Calculated properties

At the LDA level, Zn3HgSe2Te2 [No. 156] shows a volume of 26 Å³ per atom.
At the PET-OMat-S (machine-learned potential) level, cesium strontium iodide [No. 63] shows a formation energy of -1.8 eV per atom.
According to r2SCAN, BeO [P42/mnm] (+2.4% biaxial strain in the (100) plane, other dimensions held) has a computed band gap of 7.6 eV. As measured, unstrained BeO (P63mc) has a band gap of 10.59 eV (ground-state structure, not zinc-blende; at Γ).
At the RS-DDH level, AgF2H [No. 194] ([1-100]–[0001] shear strain: +1.5%) shows a computed smallest direct gap of 6.160 eV.
At the r2SCAN level, Fr5CuO2Po [P4/mmm] (+1.5% uniaxial strain along [110], other dimensions held) (remark: without LO-TO splitting) shows a highest zone-center phonon of 599 cm⁻¹.
At the r²SCANh level, TaTlBa2O6 [No. 225] (uniaxial strain ∥ [001]: -0.8%) shows a computed smallest direct gap of 4.065 eV, an energy relative to the unstrained cell of 0.666 meV/atom and a uniaxial stress, positive in tension of -1.475 GPa.
At the DD-RSH-CAM level, Y2CF2 [No. 164] shows a computed smallest direct gap of 2.506 eV.
According to Stillinger-Weber (force field), Hg2Cd4Se2TeS3 [No. 5] (P = 4 GPa) (remark: without LO-TO splitting) has a highest zone-center phonon of 376 cm⁻¹.
According to r²SCAN+rVV10, Cu2FeCa3O6 [No. 12] has a computed band gap of 0.0 eV.
According to rigid-ion Morse (force field), magnesium orthogermanate [No. 74] (uniaxial strain ∥ [001]: +1%) has a lowest optical phonon at the zone centre (negative if imaginary) of 148.8 cm⁻¹.
According to PBEsol, Al4NAs3 [Amm2] (+0.5% biaxial strain in the (001) plane) has a volume of 19 Å³ per atom.
At the LDA+U level, CuC2N2Se2 [No. 2] shows a largest spin moment on one atom of 0.431 μB.
At the PBEsol level, Zn3HfMg2 [No. 123] shows a bulk modulus of 73 GPa.
According to HSEsol, LaAuZnGa2 [I-4m2] (on the lattice of LaCuZnGa2) has a density of states within about 0.2 eV of the Fermi level of 0.285 states/eV per atom.
According to PET-OMAD-S (machine-learned potential), Sn2PbHgTe4 [No. 10] has a shear modulus (Hill average) of 15.46 GPa, a Young's modulus (Hill average) of 41.49 GPa, a Poisson's ratio (Hill average) of 0.342, a longitudinal speed of sound in a polycrystal of 2.865 km/s, a transverse speed of sound in a polycrystal of 1.404 km/s and an elastic Debye temperature of 150.1 K.
At the PET-OMat-S (machine-learned potential) level, ZnSc2Nb3 [No. 123] (remark: without LO-TO splitting) shows a highest zone-center phonon of 205 cm⁻¹.
According to r²SCAN-L, GaAuCuCa2 [No. 8] (remark: doubtful: it includes the strain energy of another functional's geometry) has an energy of mixing from Ca2Cu2Ga and Ca2Au2Ga in the Immm structure of -15.95 meV/atom.
According to HSE06, InY5 [No. 123] has an elastic constant C33 of 54.28 GPa, an elastic constant C44 of 34.10 GPa, a Poisson's ratio (Hill average) of 0.287, a longitudinal speed of sound in a polycrystal of 3.821 km/s, a transverse speed of sound in a polycrystal of 2.087 km/s and an elastic Debye temperature of 219.6 K.
According to PET-MAD-S 1.6 (machine-learned potential), GaSnSr2Si [No. 6] has a volume of 28 Å³ per atom.
At the HSE06 level, Pd5Ti [No. 65] shows a lowest optical phonon at the zone centre (negative if imaginary) of 115.7 cm⁻¹.
According to PBEsol, Cu4RhMo [No. 216] has a lowest optical phonon at the zone centre (negative if imaginary) of 93.88 cm⁻¹, an electron-phonon coupling constant λ of 0.816 and an electrons' mean free path at 300 K of 1.718 nm.
According to PET-OMat-S (machine-learned potential), Ba2P [No. 58] (remark: without LO-TO splitting) has a highest zone-center phonon of 185 cm⁻¹.
According to ωB97X, Sn2AlLiO6 [No. 146] has a computed smallest direct gap of 9.373 eV.
According to HSE06, NiCo2Y3 [No. 123] has a volume of 20 Å³ per atom.